Formula, Space group, System, Functional, Result
CaMg5Se6 (calcium magnesium selenide), C2/m, +1.6% biaxial strain in the (100) plane, WC, harmonic mean of the directional hole effective masses 0.356 mₑ; elastic strain energy 4.243 meV/atom; mean biaxial stress (tension positive) 1.924 GPa
Mg2SnSiN4, I-4, -, MACE-MPA-0 (machine-learned potential), E_form -0.78 eV atom⁻¹